Computed values

DFT-HSE06 run on Fr3FeF6 (space group Fm-3m), (110) surface, 13.5 Å film finished: maximum atom-resolved spin moment = 4.269 μ_B
MACE-MPA-0 (machine-learned potential) run on monoclinic Nb8BC3 (space group C2/m, no. 12) finished: mean atomic volume = 14.2 A^3/atom
rMS-RPBEl run on monoclinic BaPt4Pd8 (space group C2/m, no. 12), neutral interstitial Ar atom, 26-atom cell finished: density of electronic states g(E) within roughly 0.4 eV on either side of the Fermi level = 1.107 states/eV per atom
DFT-PBEsol run on cubic FeRhCoGa (110) (space group F-43m, no. 216), 8.2 Å film finished: calculated energy gap = 0.00 eV
DFT-PBEsol run on tetragonal CrRuIr6 (space group P4/mmm, no. 123), Ni-on-Ru substitution, 1 in 4 (remark: doubtful) finished: density of electronic states g(E) within roughly 0.4 eV on either side of the Fermi level = 0.937 states/eV per atom, spin polarization ratio near the Fermi energy = 1.97 %, total spin magnetic moment of the cell = 0.697 μ_B, maximum atom-resolved spin moment = 1.141 μ_B
GLLB-SC run on rhombohedral CdGaAsS (space group R3m, no. 160) finished: mh* (harmonic average over directions) = 0.141 m₀
r2SCAN+SOC run on monoclinic Sc2GaAlN4 (space group C2/m, no. 12), neutral Ga vacancy, 32-atom cell, from the pure elements finished: formation energy = 6.15 eV
DFT-r2SCAN run on trigonal InGaAl2N4 (space group P3m1, no. 156), neutral N vacancy (site 5 of 8), 48-atom cell finished: average displacement of first-nearest-neighbor atoms away from the defect site = 0.018 Å, largest atomic shift in the host crystal = 0.191 Å